Computed values

reaction Al(CH3CH(CH2)CH3)3* → Al(CH3CH(CH2)CH3)2* + CH3CH(CH2)CH3* on Al-terminated D023-ZrAl3(110) | optB88-vdW//rev-vdW-DF2 (remark: the same calculation in rev-vdW-DF2 missed its lab check; no saddle, as the path falls straight to the products; a reactant or product has no intact minimum) | barrier along the proposed path, relative to the gas-phase reactant -1.57 eV
reaction Pt(CH3)2(CO)2* → Pt(CH3)2(CO)* + CO* on Si-terminated PtSi(011) (axes b < a < c) precovered with 5.7 I per nm², supercell area of 1.58 nm² | rev-vdW-DF2 (remark: this method missed its lab check on clean surfaces' barriers; the barrier may be too high, as the path starts above the reactants' lowest state; no saddle was found on the path) | barrier along the proposed path, relative to the gas-phase reactant 0.50 eV
dissociation of adsorbed RhF6 into adsorbed RhF5 and F on O-precovered Rh(111) (9.9 O atoms per nm²), supercell area of 1.01 nm² | optB88-vdW//rev-vdW-DF2 (remark: the same calculation in rev-vdW-DF2 missed its lab check on clean surfaces' barriers; the barrier may be too high, as the path starts above the reactants' lowest state; the layer rearranges into a higher form than its reference, and a lower one may exist; the search may have missed a lower arrangement of the layer; any barrier to entering the layer is left out; no saddle was found on the path) | barrier along the proposed path, relative to the gas-phase reactant -1.26 eV
reaction AlH3(N(CH3)3)* → AlH3* + N(CH3)3* on Al/Sc-terminated Al3Sc(111) precovered with 5.2 I per nm², supercell area of 1.16 nm² | r2SCAN+rVV10//rev-vdW-DF2 (remark: the same calculation in rev-vdW-DF2 missed its lab check on clean surfaces' barriers; no saddle was found on the path) | barrier along the proposed path, relative to the gas-phase reactant -0.02 eV | ΔE_max of the proposed path (covered − clean surface, gas-phase reference) 0.85 eV
the reaction H2* → 2 H* on Mo(110) precovered with 4.5 N(CH3)2 per nm², 1.12 nm² cell | RPBE//rev-vdW-DF2 (remark: the layer rearranges into a higher form than its reference, and a lower one may exist; any barrier to entering the layer is left out; no saddle, as the path falls straight to the products) | barrier along the proposed path, relative to the gas-phase reactant 0.31 eV
reaction Al(CH3)2Cl* → Al(CH3)Cl* + CH3* on Al-terminated Al3Ti(110) precovered with 3.6 CH3CH(CH3)O per nm², supercell area of 1.4 nm² | RPBE//rev-vdW-DF2 (remark: the layer rearranges into a higher form than its reference, and a lower one may exist; no saddle, and the path may rise further) | barrier along the proposed path, relative to the gas-phase reactant 1.59 eV
the reaction AlH3(N(CH3)3)* → AlH3* + N(CH3)3* on Al-terminated γ-TiAl(110) precovered with 3.7 CH3CH(CH3)O per nm², 1.37 nm² cell | RPBE//rev-vdW-DF2 (remark: the layer rearranges into a higher form than its reference, and a lower one may exist; the search may have missed a lower arrangement of the layer; the barrier may be far too high, as the top wasn't joined to the reactant; no saddle, as the path falls straight to the products) | barrier along the proposed path, relative to the gas-phase reactant 1.85 eV
reaction Co(tmeda)Cl2* → Co(tmeda)Cl* + Cl* on Co/Si-terminated CoSi(100) precovered with 2.6 N(CH3)2 per nm², 1.56 nm² cell, tmeda: tetramethylethylenediamine | rev-vdW-DF2 (remark: this method missed its lab check on clean surfaces' barriers; any barrier to entering the layer is left out; no saddle was found on the path) | barrier along the proposed path, relative to the gas-phase reactant -2.03 eV
reaction SiH4* → SiH3* + H* on Si-terminated MnP-type RhSi(011) (axes b < a < c) precovered with 4.4 PF3 per nm², supercell area of 1.58 nm² | r2SCAN+rVV10//rev-vdW-DF2 (remark: the same calculation in rev-vdW-DF2 missed its lab check on clean surfaces' barriers; any barrier to entering the layer is left out; no saddle was found on the path; the top lies below the separated reactants or products) | barrier along the proposed path, relative to the gas-phase reactant -0.37 eV
RuCl2(CO)3* dissociation to RuCl(CO)3* + Cl* on the (100) face of Al-terminated RuAl carrying 1.9 CH3CH(CH2)CH3 per nm², supercell area of 1.07 nm² | rev-vdW-DF2 (remark: this method missed its lab check on clean surfaces' barriers; no saddle was found on the path) | barrier along the proposed path, relative to the gas-phase reactant -4.38 eV
reaction Ti(N(CH3)2)4* → Ti(N(CH3)2)3* + N(CH3)2* on Si/Ti-terminated C54-TiSi2(131) (axes a < b < c) | RPBE//rev-vdW-DF2 (remark: no saddle, as the path falls straight to the products; the top lies below the separated reactants or products) | barrier along the proposed path, relative to the gas-phase reactant -0.13 eV
SiI3CH3* → SiI2CH3* + I* on Si-terminated HfSi(210) (b < c < a) | r2SCAN+rVV10//rev-vdW-DF2 (remark: the same calculation in rev-vdW-DF2 missed its lab check; it probably has a faster way to split; no saddle was found on the path; the top lies below the separated reactants or products) | barrier along the proposed path, relative to the gas-phase reactant -2.41 eV
AlHF2(ads) → AlHF(ads) + F(ads) on the Ir(111) surface | rev-vdW-DF2 (remark: this method missed its lab check; no saddle was found on the path; the top lies below the separated reactants or products) | barrier along the proposed path, relative to the gas-phase reactant -1.50 eV
the reaction Ru(C6H6)(tmm)* → Ru(tmm)* + C6H6* on Ru(0001) precovered with 3.1 tmm per nm², 1.59 nm² cell, tmm: trimethylenemethane | RPBE//rev-vdW-DF2 (remark: no saddle, and the path may rise further) | barrier along the proposed path, relative to the gas-phase reactant 6.47 eV
MoO2Cl2(ads) → MoO2Cl(ads) + Cl(ads) on tetragonal MoSi2(112) (Si termination, Cl precoverage 8.1 nm⁻²), supercell area of 1.24 nm² | r2SCAN+rVV10//rev-vdW-DF2 (remark: the same calculation in rev-vdW-DF2 missed its lab check on clean surfaces' barriers; the layer has a lower arrangement that the search missed; the surface itself rearranges; the layer rearranges into a higher form than its reference, and a lower one may exist; may include a further rebuilding of the surface; any barrier to entering the layer is left out; no saddle was found on the path) | barrier along the proposed path, relative to the gas-phase reactant -0.81 eV
the reaction I2* → 2 I* on Ru/Si-terminated CsCl-type RuSi(110) | optB88-vdW//rev-vdW-DF2 (remark: the same calculation in rev-vdW-DF2 missed its lab check; no saddle, as the path falls straight to the products; a reactant or product has no intact minimum) | barrier along the proposed path, relative to the gas-phase reactant -1.22 eV
cleavage of one Br atom from adsorbed SiBr3N(CH3)2 to form SiBr2N(CH3)2* and Br* on the Sc/Si termination of ScSi(010) (axes chosen so that c < a < b) | r2SCAN+rVV10//rev-vdW-DF2 (remark: the same calculation in rev-vdW-DF2 missed its lab check; it probably has a faster way to split; no saddle, as the path falls straight to the products; a reactant or product has no intact minimum; further bonds break past the saddle) | barrier along the proposed path, relative to the gas-phase reactant -1.43 eV